Task: estimate the DFT (r2SCAN) result for Pt2IrTeSe5 (No. 10).
Answer: calculated band gap 0.00 eV